TiV3Pd12 (space group P4/mmm) was studied in r2SCAN, where its mean Bader basin volume (Ti) equals 9.5 Å³, its mean Bader basin volume (V) equals 10.3 Å³ and its mean Bader basin volume (Pd) equals 16.2 Å³.

Within r2SCAN, Ni$_2$IrSn$_4$ (space group C2/m) is found to have a plasma frequency of 4.82 eV, a rms Fermi velocity of 6.01 ×10⁵ m/s, a resistivity times mean free path of 13.3 ×10⁻¹⁶ Ω m², a lowest plasma frequency of 3.35 eV, a highest plasma frequency of 5.79 eV and a resistivity times mean free path along best axis of 9.59 ×10⁻¹⁶ Ω m².

C$_{16}$H$_4$F$_{10}$N$_4$ (space group P-1) was studied in r2SCAN+rVV10, where its elastic constant (C24) equals -0.9 GPa, its elastic constant (C25) equals -0.7 GPa, its elastic constant (C26) equals -10.8 GPa, its elastic constant (C34) equals -2.0 GPa, its elastic constant (C35) equals -6.1 GPa and its elastic constant (C36) equals 2.3 GPa.

Mg4Rh (space group I4/m) was studied in r2SCAN, where its resistivity times mean free path along worst axis equals 21.6 ×10⁻¹⁶ Ω m².

La4ZnSn3 (space group Pmm2) was studied in r2SCAN, where its nearest neighbours (Zn–Sn) equals 2.85 Å, its nearest neighbours (Sn–Sn) equals 3.00 Å, its nearest neighbours (La–Sn) equals 3.32 Å and its nearest neighbours (La–Zn) equals 3.32 Å.

Within r2SCAN+U+rVV10, MnBr2 (space group R-3m) is found to have an electrons per atom (filled shells, Mn 3d) of 5.2, a band centre from the valence band top (filled shells, Mn 3d) of -3.29 eV, an electrons per atom (filled shells, Br 4p) of 5.6 and a band centre from the valence band top (filled shells, Br 4p) of -2.26 eV.

KFe(HSO$_4$)(SO$_4$)·2H$_2$O (space group P1) was studied in r2SCAN+U, where its energy above hull equals 2 meV/atom and its density equals 2.57 g/cm³.

MnAu$_6$Al (space group I4/mmm) was studied in r2SCAN (remark: metallic, and in good metals electrons carry most of the heat), where its bulk over shear modulus equals 7.10, its longitudinal sound speed equals 3.30 km/s, its transverse sound speed equals 1.14 km/s, its mean sound speed equals 1.29 km/s, its Debye temperature equals 150 K and its minimum lattice thermal conductivity equals 0.47 W/(m K).

CrFeAs2 (space group Pnnm) was studied in r2SCAN, where its electrons per atom (filled shells, As 4p) equals 3.8 and its band centre from the Fermi level (filled shells, As 4p) equals -3.80 eV.

K$_3$Ca$_4$F$_{12}$ (space group Im-3) was studied in r2SCAN, where its quadrupole coupling size (Ca) equals 2.09 MHz, its highest NQR line (Ca) equals 0.448 MHz, its field gradient Vzz (F) equals -0.99 ×10²¹ V/m² and its field gradient's asymmetry (F) equals 0.28.

Within r2SCAN, Rb2AlHF4 (space group P4/mmm) is found to have a mean Bader basin volume (Rb) of 24.5 Å³, a mean Bader basin volume (Al) of 3.4 Å³, a mean Bader basin volume (H) of 9.8 Å³ and a mean Bader basin volume (F) of 15.7 Å³.

SrMg$_5$In$_6$ (space group Cmmm) was studied in r2SCAN, where its width of hyperbolic range equals 0.00 eV and its mean interband ε2 from 800 to 2500 nm equals 57.

Within r2SCAN, double perovskite Ca$_2$LaNbO$_6$ is found to have an elastic constant (C11) of 218 GPa, an elastic constant (C12) of 103 GPa, an elastic constant (C13) of 83.0 GPa, an elastic constant (C22) of 249 GPa, an elastic constant (C23) of 76.9 GPa and an elastic constant (C33) of 208 GPa.

Within r2SCAN+rVV10, Cs$_2$ZnI$_4$ (space group Pnma) is found to have an elastic constant (C11) of 19.9 GPa, an elastic constant (C12) of 8.5 GPa, an elastic constant (C13) of 8.8 GPa, an elastic constant (C22) of 23.4 GPa, an elastic constant (C23) of 6.2 GPa and an elastic constant (C33) of 18.7 GPa.

Tl$_2$PdSe$_2$ (space group Pbam) was studied in r2SCAN+rVV10, where its band centre from the Fermi level (filled shells, Se 4p) equals -3.08 eV.

Within r2SCAN+rVV10, K$_2$HfBr$_4$Cl$_2$ (space group C2/m) is found to have a mean electron mass of 1.80 m_e.

Within r2SCAN+U, Li$_2$NiCoF$_6$ (space group R3) is found to have a volume of 10 Å³/atom.

Hf$_2$Ni$_2$Rh$_4$B (space group I4/mmm) was studied in r2SCAN, where its energy of formation equals -0.8 eV/atom.

Within r2SCAN, KPaTiO$_5$ (space group C2/c) is found to have a field gradient Vzz (Ti) of -1.68 ×10²¹ V/m², a field gradient's asymmetry (Ti) of 0.55, a quadrupole coupling size (Ti) of 10.0 MHz and a highest NQR line (Ti) of 2.08 MHz.

Within r2SCAN, CePrO$_2$Te (space group I4mm) is found to have an electron density of states mass of 1.3 m_e, an effective density of conduction states at 300 K of 3.6e+19 per cm³, a distance to the next conduction band of its spin of 0.20 eV, a distance to the conduction bottom of the other spin of 0.36 eV, a hole mass of 26 m_e and a hole density of states mass of 14 m_e.

Within r2SCAN, Y4Fe3Ga16 (space group P4/mmm) is found to have an electrons per atom (filled shells, Y 4d) of 2.4, a band centre from the Fermi level (filled shells, Y 4d) of -2.82 eV, an electrons per atom (filled shells, Fe 3d) of 6.8, a band centre from the Fermi level (filled shells, Fe 3d) of -2.43 eV, an electrons per atom (filled shells, Ga 4s) of 1.1 and a band centre from the Fermi level (filled shells, Ga 4s) of -6.56 eV.

YMgZn$_4$ (space group F-43m) was studied in r2SCAN, where its states at the Fermi level per eV per atom of its element (Y 4d) equals 0.76 and its states at the Fermi level per eV per atom of its element (Zn 3d) equals 0.008.

Ba3Cu4Si2 (space group C2/m) was studied in r2SCAN, where its electrons per atom (filled shells, Ba 5p) equals 6.0, its band centre from the Fermi level (filled shells, Ba 5p) equals -14.17 eV, its electrons per atom (filled shells, Cu 3d) equals 9.8, its band centre from the Fermi level (filled shells, Cu 3d) equals -3.31 eV, its electrons per atom (filled shells, Si 3p) equals 3.9 and its band centre from the Fermi level (filled shells, Si 3p) equals -2.70 eV.

Tl$_3$(B$_{12}$H$_{12}$)Cl (space group R-3m) was studied in r2SCAN, where its mean Bader charge (Tl) equals 0.81 e, its mean Bader charge (B) equals 0.50 e, its mean Bader charge (H) equals -0.64 e and its mean Bader charge (Cl) equals -0.76 e.

MnFe$_3$Nb$_8$O$_{24}$ (space group P1) was studied in r2SCAN+U, where its energy of formation equals -2.8 eV/atom.

K$_2$CoNpO$_6$ (space group I4/mmm) was studied in r2SCAN+U, where its net moment equals 0.0 μB/atom.

Within r2SCAN, W2Mo6Cr (space group P-3m1) is found to have a volume of 15 Å³/atom.

Within r2SCAN, AgGaSn2 (space group P4/mmm) is found to have a colour CIELAB (L*) of 93, a colour CIELAB (a*) of -2, a colour CIELAB (b*) of 0.00 and a colour CIELAB (C*) of 2.

MgNiO$_2$ (space group R-3m) was studied in r2SCAN+U, where its mean Bader charge (Mg) equals 1.75 e, its mean Bader charge (Ni) equals 1.28 e and its mean Bader charge (O) equals -1.51 e.

Within r2SCAN+U, GaV$_2$O$_6$ (space group Cm) is found to have a mean Bader basin volume (Ga) of 7.7 Å³, a mean Bader basin volume (V) of 7.4 Å³ and a mean Bader basin volume (O) of 14.5 Å³.

AgTi2ZrN (space group P4/mmm, No. 123) was studied in r2SCAN, where its resistivity times mean free path along worst axis equals 31.9 ×10⁻¹⁶ Ω m².

C$_{15}$H$_{12}$BrNO (space group P2$_1$) was studied in r2SCAN+rVV10, where its elastic constant (C46) equals -1.0 GPa.